Computed values

DD-RSH-CAM run on orthorhombic Sb₂S₃, B_Sb, on the 4c site with 6 S neighbours at a mean 2.84 Å finished: distance from the B atom to its nearest neighbour, S (charge 0) = 1.83 Å, displacement of the B atom from the lattice site (charge 0) = 1.14 Å, distance from the B atom to its nearest neighbour, S (charge -2) = 1.78 Å, displacement of the B atom from the lattice site (charge -2) = 1.39 Å
DD-RSH-CAM run on Ge₄SeS₃ [P-1], B_Se, an ordered alloy (remark: this charge state isn't settled) finished: distance from the B atom to its nearest neighbour, S (charge +1) = 1.83 Å, displacement of the B atom from the lattice site (charge +1) = 2.15 Å, distance from the B atom to its nearest neighbour, Ge (charge -1) = 2.04 Å, displacement of the B atom from the lattice site (charge -1) = 0.40 Å, distance from the B atom to its nearest neighbour, Ge (charge -3) = 2.10 Å, displacement of the B atom from the lattice site (charge -3) = 0.19 Å